lanthanum and vanadium co-doped o-HfO2 (Pbcn), dopant contents 6.25% La and 6.25% V of cation sites, stress-free, one quasi-random Hf28La2V2O64 cell
functional: r2SCAN+rVV10
mean Bader charge of La: 2.17 e
mean Bader charge of Hf: 2.73 e
mean Bader charge of V: 2.37 e
mean Bader charge of O: -1.34 e

La-doped tetragonal (P42/nmc) ZrO2 with La on 12.5% of cation sites and compensating vacancies on 3.12% of O sites, clamped to the polar phase's (001) plane at 0% biaxial strain, in its own lowest orientation, one quasi-random Zr28La4O62 cell
functional: r2SCAN+rVV10
mean Bader charge of La: 2.15 e

t-phase (P42/nmc) Hf0.5Zr0.5O2 with La and Ti dopants on 12.5% and 6.25% of the cation sites and compensating vacancies on 3.12% of the O sublattice, stress-free, one quasi-random Hf13Zr13La4Ti2O62 cell
functional: r2SCAN+rVV10
remark: the tetragonal cell is distorted, and is tetragonal only on average
mean Bader charge of La: 2.16 e

tetragonal (P42/nmc) ZrO2 with La on 12.5% of the cation sites and W on 6.25% of the cation sites, stress-free, one quasi-random Zr26La4W2O64 cell
functional: r2SCAN+rVV10
remark: the tetragonal cell is distorted, and is tetragonal only on average
mean Bader charge of La: 2.16 e
mean Bader charge of Zr: 2.69 e
mean Bader charge of W: 3.13 e
mean Bader charge of O: -1.33 e